Calculated properties

Crystal  Symmetry  System  Method  Remark  Mean nearest-neighbor separation [Å]  z$_{max}$ − z$_{min}$ of the slab's atomic positions [Å]  Separation of the closest pair of atoms [Å]
tetragonal MgGa$_2$SiN$_4$ (100)  No. 121  6.8 Å slab  r2SCAN  -  1.810  6.508  1.696
NpNi2Ge2  I4/mmm  (100) surface, 8.0 Å film  PBEsol  not the ground state  2.427  6.510  2.305
orthorhombic CaLa$_2$Zn (001)  No. 71  6.1 Å slab  r2SCAN  -  3.102  4.828  3.039
tetragonal NbCo$_2$Al$_3$ (110)  No. 123  4.0 Å slab  r2SCAN  -  2.463  2.051  2.406